Simulation summary

- WTaAs2 (space group Pmn2_1, orthorhombic): SevenNet-l3i5 (machine-learned potential) ΔH_mix relative to WAs (Pnma) and TaAs (Pnma) -43.20 meV per atom